{"formula": "carbon on the oxygen site with added hydrogen near the interface of a-Al2O3 on a-InGa3Zn2O8", "case": "d_int = 5.9 Å (in a-InGa3Zn2O8, from interface #1)", "xc": "TASK", "remark": "one site in one model; the glass itself may hold the carrier; the passivant doesn't stay bonded at the defect; includes a wider rearrangement of the stack; an unsure charge correction; the same calculation in HSE06 missed its lab check", "Fermi level above the amorphous InGa3Zn2O8 VBM at which charge states +5 and +1 have equal formation energy [eV]": 2.10}
{"formula": "silanol-terminated SiO2 (α-cristobalite, (101) face) with 4.9 single ≡Si–OH sites per nm²", "case": "C atom (in C5H15N2Si; bonded to 3 H and N; one of 4 alike) of the adsorbed product of the step O-H* + SiMe2(NMe2)2 → O-SiMe(NMe2)2* + CH4, coverage = 0.61/nm2", "xc": "HSE06 ΔSCF on r²SCAN+rVV10 geometries", "remark": "not checked against measurements; the product may have lower forms", "C 1s BE shift referenced to C attached to 3 H and one N in BDMADMS vapor [eV]": 0.07}
{"formula": "amorphous In-Ga oxide (In:Ga = 3:1)", "case": "O atom (bonded to 2 In and 2 Ga; 2.47 Å from the defect) at an O vacancy holding two H (charge 0; as two H on metals; the missing O was bonded to 3 In and 1 Ga; nearest metals Ga at 2.1 Å, In at 2.2 Å, In at 2.2 Å, In at 2.3 Å and In at 3.6 Å)", "xc": "LAK on r²SCAN geometries", "remark": "such values missed their lab check; a learned potential made the glass", "¹⁷O C_Q [MHz]": -3.18}
{"formula": "gas-phase oxidative addition Rh(C2H4)(acac) + N2H4 → Rh(C2H4)(acac)(NH2)2", "case": "acac: acetylacetonate", "xc": "PW6B95-D3(BJ)//ωB97X-D3(BJ)", "remark": "the same calculation in ωB97M-V missed its lab check on transition metals' reaction enthalpies", "ΔH_rxn at 298 K [kJ mol⁻¹]": -98.7}